Relaxed structures from a DFT study of these cases:
- a regular Si-Si bond with added F near the interface of SiO2 on Si0.75Ge0.25(001) strained to Si
- a regular Si-Si bond near the interface of SiO2 on Si0.75Ge0.25(001) strained to Si

They can include metastable forms and reference structures, such as a clean host or a free molecule. Learned potentials proposed many of the starting structures, and made any amorphous part.

A periodic cell (FGe20H6O69Si113, charge +3), relaxed in r2SCAN:
209
Lattice="10.8886 0 0 0 10.8886 0 0.5327 0.1803 30.2467" pbc="T T T"
O 8.335 2.704 0.249
O 2.81 8.198 0.156
Si 4.398 4.115 0.59
Si 1.65 7.101 0.556
Si 3.937 9.32 0.592
Si 1.272 1.262 0.663
Si 7.248 1.563 0.722
Si 7.439 7.362 0.712
Si 9.126 9.098 0.691
Si 9.457 3.778 0.798
Si 2.813 5.415 1.84
Si 8.313 5.521 1.946
Si 0.079 8.208 1.949
Si 5.58 8.194 1.922
Si 2.822 0.039 1.951
Si 5.67 2.766 2.037
Si 8.292 10.84 2.081
Si 0.066 2.606 2.154
Si 4.198 6.778 3.228
Si 4.208 1.397 3.295
Si 1.499 4.071 3.294
Si 9.691 6.804 3.346
Si 1.465 9.553 3.304
Si 6.991 4.147 3.36
Si 6.848 9.543 3.379
Si 9.613 1.286 3.475
Si 2.865 2.749 4.704
Ge 0.132 5.408 4.747
Ge 5.53 5.452 4.736
Si 2.862 8.169 4.655
Si 8.289 8.18 4.707
Si 8.302 2.755 4.775
Ge 0.118 10.818 4.829
Ge 5.501 10.906 4.775
Ge 1.506 1.387 6.137
Si 4.184 4.072 6.124
Ge 1.524 6.823 6.11
Ge 6.938 6.835 6.134
Si 4.152 9.498 6.123
Ge 6.921 1.399 6.152
Si 9.656 4.061 6.161
Si 9.605 9.476 6.167
Si 5.535 2.752 7.542
Si 2.858 5.431 7.535
Si 8.297 5.425 7.531
Si 10.999 8.147 7.528
Si 5.532 8.188 7.536
Si 2.838 10.862 7.539
Si 8.282 10.88 7.543
Si 11 2.723 7.566
Si 4.176 1.378 8.861
Si 9.617 1.365 8.908
Si 1.502 4.067 8.893
Si 6.927 4.078 8.885
Si 4.195 6.805 8.892
Si 9.645 6.795 8.877
Si 1.472 9.495 8.881
Si 6.912 9.53 8.889
Si 8.285 8.157 10.236
Si 2.873 2.732 10.28
Si 8.262 2.739 10.293
Ge 5.56 5.428 10.309
Ge 10.999 5.415 10.291
Si 2.838 8.157 10.274
Ge 10.978 10.846 10.287
Ge 5.522 10.91 10.277
Si 4.176 9.512 11.641
Ge 1.515 1.353 11.658
Ge 6.863 1.425 11.727
Si 4.203 4.054 11.707
Si 9.606 4.077 11.675
Ge 1.514 6.782 11.717
Ge 6.966 6.824 11.704
Si 9.587 9.473 11.653
Si 10.983 2.714 12.988
Si 10.928 8.116 13.041
Si 5.557 8.223 13.027
Si 8.207 10.822 12.998
Si 2.908 5.398 13.123
Si 8.309 5.431 13.124
Si 2.847 10.827 13.061
Si 5.498 2.779 13.214
Si 9.581 1.314 14.238
Si 1.43 9.442 14.343
Si 1.462 4.015 14.378
Si 4.272 6.877 14.412
Si 4.164 1.264 14.498
Si 9.642 6.803 14.514
Si 6.894 9.524 14.453
Si 6.948 4.157 14.557
Si 10.959 10.87 15.572
Si 8.371 2.668 15.717
Si 2.812 8.159 15.724
Si 2.569 2.45 15.785
Ge 11.074 5.403 15.835
Si 8.365 8.304 15.829
Ge 5.869 5.884 15.922
Ge 5.591 10.898 15.942
F 4.048 3.629 16.128
O 1.122 1.2 16.166
Si 10.005 3.683 17.053
Si 1.795 6.58 17.127
Si 3.953 9.611 17.122
Si 9.513 9.861 17.14
Si 7.306 1.195 17.176
Si 4.364 4.818 17.29
O 2.297 2.708 17.434
Si 0.762 2.132 17.562
O 2.973 5.542 17.633
Ge 7.039 7.316 17.564
O 8.404 10.96 17.667
H 2.997 10.559 17.767
O 6.813 2.087 18.442
H 9.546 4.066 18.392
O 1.125 7.234 18.445
O 10.071 9.033 18.431
O 5.011 4.031 18.51
O 0.337 1.13 18.737
Si 5.357 8.625 18.656
Si 6.364 3.443 19.203
O 7.546 4.556 19.186
O 9.621 6.481 19.209
Si 10.675 7.726 19.206
Si 8.047 6.095 19.447
O 5.914 9.936 19.469
O 4.795 7.551 19.762
Si 10.973 1.24 20.36
O 9.388 1.215 20.727
O 5.939 3.079 20.689
O 11.094 8.185 20.688
O 0.763 2.641 20.75
O 7.798 6.385 21.023
Si 5.663 10.444 21.003
O 0.766 10.808 21
O 4.659 0.81 21.102
O 3.324 3.035 21.217
Si 4.589 7.68 21.385
Si 4.748 2.37 21.531
O 1.617 5.004 21.58
O 7.087 10.922 21.559
Si 1.823 3.387 21.726
O 3.057 7.298 21.712
Si 10.986 9.479 21.661
O 4.99 9.199 21.796
Si 8.634 0.299 21.859
O 9.406 9.766 21.892
O 5.53 6.651 22.18
Si 7.033 6.133 22.447
Si 2.343 6.096 22.533
O 7.03 4.572 22.893
O 5.21 2.577 23.064
O 0.83 9.192 23.057
O 1.502 2.82 23.199
O 8.745 1.037 23.28
O 3.481 5.263 23.328
O 1.343 6.698 23.64
O 7.673 7.015 23.637
Si 6.229 3.547 23.876
H 1.94 3.193 23.971
Si 0.674 8.057 24.198
O 10.021 7.747 24.463
Si 8.09 1.234 24.738
O 7.217 2.597 24.731
O 5.367 4.443 24.913
Si 3.919 5.148 24.87
Si 8.589 7.244 24.949
O 7.189 10.814 25.12
O 2.763 4.2 25.515
O 3.998 6.603 25.558
O 1.35 8.565 25.558
O 8.72 5.829 25.747
O 9.314 1.424 25.777
O 7.989 8.394 25.928
O 5.456 8.829 25.914
H 2.783 10.609 26.029
Si 6.892 9.569 26.123
O 0.75 2.7 26.351
Si 4.542 7.687 26.63
Si 2.144 9.446 26.652
Si 2.026 3.579 26.804
Si 10.159 2.25 26.864
O 9.366 3.624 27.226
Si 8.958 5.197 27.214
O 3.279 8.457 27.297
O 3.087 2.629 27.57
O 5.262 4.169 27.647
O 6.918 10.201 27.628
O 5.399 6.853 27.744
O 1.613 4.803 27.774
O 1.11 9.975 27.793
O 10.155 6.052 27.938
O 5.355 1.466 27.961
O 10.375 1.228 28.121
O 7.592 5.356 28.061
Si 4.541 2.834 28.225
Si 6.008 5.462 28.299
Si 6.145 0.25 28.681
Si 0.574 5.547 28.745
Si 11.018 10.78 28.779
O 9.89 9.756 29.376
O 1.38 6.748 29.483
H 7.679 7.308 29.53
O 5.102 10.214 29.522
O 7.213 0.945 29.681
O 4.39 3.123 29.827
O 10.939 4.477 29.841
H 2.317 2.366 29.898
O 5.749 5.383 29.92
O 0.915 0.31 30.14

A periodic cell (FGe20H6O69Si113, charge +3), relaxed in r2SCAN:
209
Lattice="10.8886 0 0 0 10.8886 0 0.5327 0.1803 30.2467" pbc="T T T"
O 8.326 2.716 0.246
O 2.808 8.208 0.152
Si 4.397 4.128 0.607
Si 1.648 7.113 0.566
Si 3.935 9.329 0.597
Si 1.269 1.274 0.675
Si 7.247 1.571 0.732
Si 7.44 7.374 0.726
Si 9.126 9.105 0.709
Si 9.445 3.787 0.81
Si 2.809 5.428 1.838
Si 5.577 8.204 1.923
Si 2.82 0.048 1.952
Si 5.672 2.775 2.038
Si 8.311 5.529 1.951
Si 0.081 8.217 1.953
Si 8.29 10.853 2.082
Si 0.056 2.616 2.156
Si 4.196 6.787 3.236
Si 4.209 1.408 3.298
Si 1.495 4.079 3.292
Si 9.691 6.812 3.35
Si 1.466 9.562 3.316
Si 6.989 4.155 3.37
Si 6.844 9.554 3.38
Si 9.614 1.291 3.487
Si 2.863 2.762 4.69
Ge 0.132 5.416 4.739
Ge 5.526 5.456 4.734
Si 2.863 8.18 4.651
Si 8.287 8.192 4.694
Si 8.304 2.765 4.767
Ge 0.118 10.83 4.831
Ge 5.5 10.914 4.768
Ge 1.52 1.398 6.137
Ge 6.92 1.411 6.146
Si 4.17 4.081 6.125
Ge 1.52 6.833 6.107
Ge 6.94 6.844 6.127
Si 4.154 9.508 6.125
Si 9.656 4.072 6.157
Si 9.598 9.483 6.165
Si 11.012 2.737 7.544
Si 5.523 2.754 7.514
Si 2.854 5.449 7.53
Si 8.298 5.439 7.516
Si 5.54 8.198 7.522
Si 10.987 8.154 7.509
Si 2.843 10.87 7.532
Si 8.277 10.889 7.531
Si 6.913 4.082 8.847
Si 4.196 1.372 8.864
Si 9.632 1.376 8.879
Si 1.5 4.081 8.891
Si 4.202 6.822 8.884
Si 9.643 6.807 8.876
Si 1.468 9.497 8.863
Si 6.918 9.53 8.891
Si 2.885 2.735 10.25
Si 8.254 2.742 10.218
Si 8.294 8.173 10.241
Ge 5.57 5.44 10.274
Ge 10.993 5.433 10.282
Si 2.838 8.176 10.255
Ge 10.978 10.843 10.258
Ge 5.529 10.896 10.289
Ge 1.48 1.394 11.619
Si 9.53 4.107 11.613
Ge 6.929 1.413 11.699
Si 4.218 4.065 11.67
Ge 1.507 6.816 11.707
Ge 6.934 6.856 11.694
Si 4.136 9.536 11.653
Si 9.603 9.49 11.664
Si 10.9 2.751 12.895
Si 5.525 8.236 13.035
Si 8.256 10.836 13.035
Si 5.581 2.804 13.122
Si 2.907 5.4 13.063
Si 8.303 5.486 13.103
Si 10.958 8.164 13.063
Si 2.822 10.93 13.121
Si 9.665 1.316 14.29
Si 1.397 4.042 14.251
Si 4.25 6.825 14.413
Si 1.467 9.466 14.419
Si 6.909 9.509 14.445
Si 4.371 1.278 14.452
Si 7.025 4.1 14.535
Si 9.666 6.815 14.511
Si 2.277 1.995 14.939
Si 11.019 10.887 15.703
Si 8.447 2.659 15.762
Ge 11.107 5.404 15.819
Ge 5.95 5.841 15.787
Si 2.841 8.119 15.762
Si 8.318 8.241 15.838
Ge 5.636 10.863 15.957
F 3.971 3.995 16.194
O 1.329 1.268 16.29
Si 10.099 3.695 17.084
Si 3.958 9.618 17.125
Si 7.291 1.212 17.177
Si 1.763 6.593 17.178
Si 9.452 9.854 17.207
Ge 6.924 7.218 17.597
Si 0.964 2.271 17.667
Si 3.514 4.118 17.73
H 2.992 10.568 17.747
O 8.372 10.979 17.702
O 2.847 5.567 17.869
O 2.427 2.935 17.978
O 6.704 2.079 18.415
H 9.637 4.085 18.426
O 1.008 7.328 18.399
O 4.896 4.016 18.513
O 9.931 9.049 18.534
O 0.429 1.2 18.745
Si 5.301 8.612 18.688
O 7.469 4.52 19.135
Si 6.265 3.431 19.187
O 9.557 6.46 19.21
Si 10.584 7.728 19.243
Si 7.991 6.042 19.454
O 5.912 9.905 19.487
O 4.739 7.555 19.798
Si 10.989 1.23 20.365
O 9.395 1.191 20.695
O 5.898 3.079 20.69
O 11.038 8.147 20.723
O 0.743 2.623 20.832
O 7.753 6.319 21.027
Si 5.661 10.434 21.017
O 0.759 10.77 20.973
O 4.649 0.798 21.098
O 3.304 3.019 21.225
Si 4.565 7.682 21.425
Si 4.729 2.353 21.55
O 7.086 10.932 21.547
O 1.612 4.994 21.607
Si 10.97 9.463 21.678
Si 1.817 3.379 21.783
O 3.033 7.307 21.756
O 4.99 9.198 21.825
Si 8.633 0.31 21.855
O 9.398 9.774 21.919
O 5.511 6.645 22.201
Si 7.006 6.107 22.47
Si 2.325 6.093 22.57
O 6.998 4.549 22.911
O 5.193 2.552 23.078
O 0.831 9.182 23.063
O 8.734 1.073 23.262
O 1.535 2.823 23.262
O 3.47 5.26 23.35
O 7.669 6.997 23.636
O 1.316 6.687 23.668
Si 6.207 3.523 23.903
H 1.953 3.222 24.034
Si 0.659 8.058 24.218
O 9.999 7.765 24.461
Si 8.095 1.23 24.738
O 7.198 2.579 24.75
O 5.344 4.422 24.932
Si 3.907 5.148 24.897
Si 8.578 7.237 24.958
O 7.211 10.796 25.104
O 2.741 4.211 25.532
O 4.003 6.608 25.565
O 1.336 8.567 25.572
O 8.723 5.82 25.745
O 9.327 1.428 25.763
O 7.969 8.378 25.936
O 5.446 8.841 25.919
H 2.774 10.608 26.03
Si 6.888 9.571 26.129
O 0.746 2.706 26.374
Si 4.54 7.696 26.643
Si 2.135 9.451 26.665
Si 2.02 3.582 26.833
Si 10.152 2.249 26.874
O 9.349 3.619 27.225
Si 8.957 5.196 27.22
O 3.271 8.459 27.302
O 3.093 2.632 27.576
O 6.917 10.219 27.623
O 5.258 4.182 27.655
O 1.619 4.807 27.801
O 5.399 6.864 27.752
O 1.102 9.984 27.798
O 10.16 6.049 27.929
O 5.359 1.479 27.968
O 10.355 1.222 28.122
O 7.589 5.368 28.059
Si 4.545 2.844 28.24
Si 6.007 5.472 28.313
Si 6.146 0.259 28.69
Si 0.57 5.557 28.762
Si 11.009 10.784 28.793
O 9.889 9.757 29.388
O 1.369 6.764 29.492
H 7.687 7.319 29.541
O 5.102 10.217 29.521
O 7.216 0.948 29.688
O 4.391 3.136 29.837
O 10.926 4.487 29.849
H 2.316 2.38 29.912
O 5.751 5.393 29.93
O 0.912 0.327 30.142

A periodic cell (FGe20H6O69Si113, charge +2, net moment 1 μB), relaxed in r2SCAN:
209
Lattice="10.8886 0 0 0 10.8886 0 0.5327 0.1803 30.2467" pbc="T T T"
O 2.813 8.206 0.147
O 8.324 2.715 0.253
Si 4.382 4.095 0.606
Si 1.659 7.109 0.571
Si 3.938 9.327 0.601
Si 1.264 1.258 0.654
Si 7.249 1.565 0.74
Si 7.434 7.368 0.731
Si 9.13 9.081 0.711
Si 9.436 3.783 0.839
Si 2.808 5.415 1.83
Si 2.818 0.048 1.941
Si 5.575 8.204 1.923
Si 5.66 2.754 2.034
Si 8.298 5.526 1.958
Si 0.083 8.201 1.95
Si 8.295 10.841 2.071
Si 0.062 2.602 2.151
Si 4.191 6.783 3.224
Si 4.2 1.4 3.3
Si 1.493 4.077 3.29
Si 1.458 9.562 3.301
Si 6.972 4.149 3.36
Si 9.686 6.808 3.35
Si 6.846 9.556 3.377
Si 9.611 1.281 3.477
Si 2.857 8.18 4.629
Si 2.866 2.766 4.69
Si 8.297 2.761 4.748
Ge 0.129 5.415 4.736
Ge 5.519 5.458 4.719
Si 8.287 8.194 4.69
Ge 0.115 10.823 4.817
Ge 5.499 10.916 4.765
Ge 1.503 1.404 6.113
Ge 6.918 1.419 6.14
Si 4.179 4.091 6.122
Si 9.646 4.068 6.14
Ge 1.52 6.844 6.094
Ge 6.929 6.848 6.107
Si 4.141 9.51 6.104
Si 9.597 9.488 6.159
Si 10.999 2.736 7.525
Si 5.539 2.773 7.522
Si 8.287 5.441 7.488
Si 2.856 5.461 7.512
Si 5.529 8.203 7.493
Si 10.994 8.166 7.506
Si 2.83 10.884 7.501
Si 8.279 10.901 7.518
Si 4.167 1.398 8.828
Si 1.498 4.082 8.85
Si 9.631 6.805 8.839
Si 6.897 9.548 8.85
Si 9.624 1.386 8.881
Si 6.934 4.104 8.868
Si 4.19 6.849 8.87
Si 1.462 9.533 8.856
Si 2.863 2.754 10.233
Ge 10.984 5.416 10.225
Si 2.84 8.221 10.241
Si 8.277 8.182 10.178
Ge 5.504 10.922 10.225
Si 8.289 2.767 10.259
Ge 5.553 5.463 10.26
Ge 10.982 10.885 10.27
Ge 6.861 1.434 11.643
Si 4.192 4.09 11.647
Ge 1.489 6.815 11.612
Si 9.573 9.493 11.601
Ge 1.521 1.396 11.651
Si 9.654 4.076 11.666
Ge 6.96 6.861 11.654
Si 4.143 9.596 11.65
Si 8.209 10.865 12.931
Si 11.032 2.738 13.032
Si 2.85 5.436 13.011
Si 8.328 5.458 13.032
Si 10.933 8.136 12.951
Si 5.542 8.266 12.963
Si 5.507 2.792 13.1
Si 2.842 10.937 13.115
Si 9.589 1.304 14.216
Si 4.182 6.925 14.274
Si 1.385 9.47 14.282
Si 1.532 4.083 14.406
Si 6.983 4.122 14.395
Si 9.667 6.806 14.42
Si 6.827 9.614 14.385
Si 4.16 1.47 14.536
Si 10.877 10.792 15.581
Si 8.375 2.684 15.651
Ge 5.683 5.673 15.665
Si 2.77 8.195 15.652
Si 8.364 8.329 15.658
Ge 11.072 5.448 15.815
Ge 5.565 0.123 15.908
Si 3.007 3.009 15.955
O 1.028 0.98 16.248
Ge 6.608 7.482 16.902
Si 10.036 3.662 16.979
Si 3.865 9.722 17.013
Si 4.193 4.639 17.097
Si 1.802 6.628 17.104
Si 9.41 9.819 17.126
Si 7.309 1.26 17.161
O 2.289 2.663 17.446
Si 0.78 2.044 17.451
O 3.028 5.671 17.623
O 8.347 10.964 17.649
H 2.911 10.638 17.694
H 9.512 4.037 18.304
O 6.902 2.208 18.427
O 5.052 4.101 18.365
O 1.11 7.298 18.41
O 9.934 8.962 18.417
Si 5.221 8.664 18.528
O 11.204 1.189 18.743
Si 6.354 3.556 19.152
O 7.496 4.736 19.224
Si 10.663 7.732 19.201
O 9.68 6.423 19.298
O 5.935 9.901 19.325
F 7.358 7.289 19.5
O 4.69 7.589 19.624
Si 8.238 6.011 19.901
Si 10.989 1.295 20.35
O 5.898 3.163 20.633
O 9.41 1.278 20.742
O 11.107 8.242 20.661
O 0.772 2.689 20.77
O 4.707 0.79 20.928
Si 5.721 10.425 20.861
O 0.773 10.859 21.015
O 3.331 2.977 21.238
Si 4.709 7.646 21.262
O 7.123 10.947 21.413
Si 4.775 2.325 21.456
O 8.265 5.932 21.496
O 1.718 5.024 21.577
Si 1.85 3.4 21.739
O 3.209 7.286 21.73
O 5.123 9.16 21.686
Si 10.991 9.521 21.653
Si 8.639 0.336 21.827
O 5.765 6.591 21.88
O 9.411 9.803 21.881
Si 2.446 6.11 22.532
Si 7.081 5.999 22.618
O 5.254 2.385 22.998
O 6.87 4.495 23.142
O 0.799 9.191 23.061
O 1.501 2.869 23.219
O 8.671 1.049 23.265
O 3.581 5.282 23.343
O 1.419 6.722 23.609
O 7.511 6.975 23.828
H 1.831 3.316 24.006
Si 6.103 3.349 23.985
Si 0.647 8.023 24.172
O 9.989 7.64 24.372
Si 8.086 1.155 24.762
O 7.115 2.444 24.848
Si 3.863 5.075 24.913
O 5.125 4.091 25.029
Si 8.594 7.186 25.018
O 7.271 10.682 25.123
O 2.552 4.311 25.493
O 4.121 6.506 25.598
O 1.259 8.514 25.571
O 9.335 1.398 25.758
O 8.764 5.757 25.775
O 8.078 8.334 26.047
O 5.52 8.76 25.959
H 2.757 10.526 25.97
Si 6.953 9.498 26.186
O 0.738 2.669 26.411
Si 2.12 9.384 26.632
Si 4.582 7.633 26.665
Si 2.002 3.577 26.824
Si 10.143 2.202 26.893
O 3.269 8.39 27.243
O 9.341 3.567 27.272
Si 8.987 5.153 27.256
O 3.167 2.656 27.451
O 5.346 4.171 27.677
O 6.944 10.195 27.655
O 5.415 6.849 27.826
O 1.13 9.944 27.793
O 1.653 4.74 27.881
O 10.207 6.009 27.925
O 5.375 1.463 27.963
O 10.347 1.157 28.123
O 7.638 5.381 28.109
Si 4.577 2.845 28.207
Si 6.054 5.461 28.365
Si 6.155 0.248 28.699
Si 0.597 5.534 28.794
Si 11.023 10.729 28.791
O 9.907 9.698 29.38
O 1.391 6.762 29.487
H 7.681 7.33 29.544
O 5.101 10.212 29.518
O 7.221 0.945 29.691
O 4.358 3.141 29.798
H 2.291 2.343 29.858
O 10.925 4.498 29.892
O 5.786 5.359 29.973
O 0.918 0.286 30.139

A periodic cell (FGe20H6O69Si113, charge +2, net moment 1 μB), relaxed in r2SCAN:
209
Lattice="10.8886 0 0 0 10.8886 0 0.5327 0.1803 30.2467" pbc="T T T"
O 8.332 2.707 0.247
O 2.814 8.197 0.154
Si 4.401 4.118 0.61
Si 1.654 7.102 0.573
Si 3.938 9.319 0.607
Si 1.278 1.269 0.683
Si 7.249 1.566 0.739
Si 7.445 7.369 0.729
Si 9.132 9.101 0.711
Si 9.453 3.778 0.812
Si 2.813 5.415 1.842
Si 5.581 8.197 1.928
Si 2.825 0.039 1.958
Si 5.675 2.769 2.043
Si 8.317 5.522 1.951
Si 0.085 8.206 1.954
Si 8.29 10.844 2.085
Si 0.057 2.606 2.162
Si 4.2 6.777 3.24
Si 4.21 1.399 3.306
Si 1.498 4.07 3.302
Si 1.466 9.553 3.319
Si 6.994 4.15 3.374
Si 9.693 6.805 3.356
Si 6.848 9.546 3.389
Si 9.611 1.282 3.491
Si 2.866 2.751 4.702
Ge 0.131 5.407 4.749
Ge 5.529 5.449 4.738
Si 2.863 8.169 4.651
Si 8.289 8.181 4.704
Si 8.303 2.755 4.774
Ge 0.118 10.819 4.831
Ge 5.501 10.906 4.777
Ge 1.508 1.39 6.142
Si 4.181 4.071 6.132
Ge 1.526 6.826 6.113
Ge 6.938 6.837 6.137
Si 4.149 9.497 6.128
Ge 6.921 1.403 6.157
Si 9.654 4.06 6.167
Si 9.603 9.475 6.172
Si 5.534 2.751 7.537
Si 2.856 5.431 7.529
Si 8.295 5.426 7.525
Si 10.995 8.147 7.521
Si 5.532 8.188 7.53
Si 2.835 10.863 7.532
Si 8.281 10.88 7.536
Si 11 2.723 7.56
Si 4.174 1.376 8.861
Si 9.616 1.365 8.907
Si 1.499 4.068 8.892
Si 6.925 4.078 8.884
Si 4.194 6.805 8.891
Si 9.644 6.794 8.876
Si 1.469 9.496 8.879
Si 6.91 9.531 8.888
Si 8.284 8.158 10.225
Si 2.87 2.732 10.267
Si 8.261 2.738 10.282
Ge 5.557 5.427 10.298
Ge 10.995 5.413 10.282
Si 2.836 8.157 10.262
Ge 10.975 10.845 10.279
Ge 5.518 10.909 10.268
Si 4.172 9.512 11.635
Si 9.584 9.472 11.647
Ge 1.513 1.354 11.651
Ge 6.862 1.423 11.72
Si 4.2 4.054 11.701
Si 9.604 4.075 11.671
Ge 1.511 6.783 11.709
Ge 6.963 6.824 11.696
Si 10.981 2.713 12.977
Si 10.925 8.115 13.029
Si 5.554 8.222 13.012
Si 2.843 10.826 13.049
Si 8.203 10.821 12.986
Si 2.905 5.398 13.11
Si 8.306 5.431 13.11
Si 5.494 2.777 13.2
Si 9.579 1.311 14.227
Si 1.425 9.441 14.334
Si 1.461 4.013 14.369
Si 4.27 6.876 14.401
Si 6.889 9.522 14.443
Si 4.16 1.263 14.49
Si 6.946 4.155 14.544
Si 9.64 6.802 14.504
Si 10.953 10.866 15.561
Si 8.366 2.666 15.702
Si 2.809 8.158 15.712
Si 2.567 2.451 15.773
Ge 11.072 5.402 15.822
Si 8.361 8.302 15.817
Ge 5.867 5.881 15.908
Ge 5.587 10.896 15.931
F 4.051 3.624 16.131
O 1.117 1.194 16.163
Si 10 3.682 17.038
Si 1.792 6.578 17.112
Si 3.95 9.608 17.113
Si 9.506 9.86 17.127
Si 7.302 1.195 17.162
Si 4.365 4.823 17.28
O 2.291 2.708 17.426
Si 0.756 2.133 17.548
O 2.972 5.543 17.629
Ge 7.034 7.315 17.553
O 8.399 10.961 17.662
H 2.996 10.554 17.765
O 6.809 2.088 18.433
H 9.54 4.063 18.379
O 1.122 7.232 18.434
O 10.066 9.035 18.424
O 5.008 4.04 18.509
Si 5.354 8.621 18.647
O 0.337 1.142 18.737
Si 6.361 3.444 19.193
O 7.544 4.555 19.189
O 9.618 6.482 19.207
Si 10.672 7.726 19.191
Si 8.042 6.098 19.438
O 5.913 9.931 19.468
O 4.794 7.552 19.763
Si 10.97 1.244 20.356
O 9.386 1.216 20.727
O 5.936 3.075 20.68
O 11.094 8.185 20.675
O 0.759 2.64 20.765
O 7.798 6.385 21.02
Si 5.662 10.441 20.997
O 0.762 10.809 20.994
O 4.657 0.807 21.099
O 3.322 3.031 21.218
Si 4.591 7.679 21.382
Si 4.749 2.367 21.525
O 1.62 5.003 21.586
Si 10.983 9.476 21.649
O 7.084 10.924 21.558
Si 1.824 3.386 21.733
O 3.06 7.297 21.717
O 4.99 9.198 21.797
Si 8.633 0.297 21.856
O 9.402 9.761 21.881
O 5.533 6.652 22.181
Si 7.037 6.134 22.444
Si 2.345 6.096 22.539
O 7.03 4.572 22.889
O 0.825 9.19 23.046
O 5.212 2.575 23.058
O 1.508 2.823 23.209
O 8.747 1.026 23.28
O 3.481 5.263 23.335
O 1.342 6.701 23.64
O 7.678 7.011 23.637
Si 6.231 3.544 23.873
H 1.945 3.201 23.98
Si 0.675 8.062 24.196
O 10.021 7.754 24.464
Si 8.096 1.232 24.74
O 7.22 2.594 24.722
O 5.368 4.437 24.911
Si 3.921 5.147 24.878
Si 8.591 7.245 24.954
O 7.193 10.815 25.127
O 2.764 4.204 25.523
O 1.356 8.577 25.548
O 4.008 6.604 25.558
O 9.323 1.43 25.771
O 8.728 5.831 25.75
O 7.988 8.396 25.928
O 5.457 8.832 25.923
H 2.79 10.611 26.041
Si 6.893 9.573 26.136
O 0.756 2.703 26.359
Si 4.545 7.686 26.639
Si 2.144 9.449 26.658
Si 2.03 3.581 26.819
Si 10.163 2.251 26.87
O 9.366 3.625 27.222
Si 8.964 5.2 27.221
O 3.275 8.451 27.296
O 3.096 2.631 27.574
O 5.269 4.169 27.649
O 6.921 10.205 27.636
O 5.401 6.851 27.748
O 1.617 4.806 27.783
O 1.102 9.974 27.787
O 10.164 6.051 27.938
O 5.357 1.465 27.965
O 10.373 1.223 28.118
O 7.594 5.361 28.059
Si 4.55 2.835 28.238
Si 6.011 5.461 28.312
Si 6.147 0.251 28.698
Si 0.577 5.547 28.762
Si 11.021 10.781 28.79
O 9.898 9.76 29.39
O 1.382 6.748 29.493
H 7.687 7.317 29.545
O 5.103 10.211 29.528
O 7.215 0.949 29.689
O 4.401 3.127 29.834
O 10.933 4.471 29.843
H 2.327 2.383 29.929
O 5.753 5.382 29.926
O 0.935 0.322 30.13
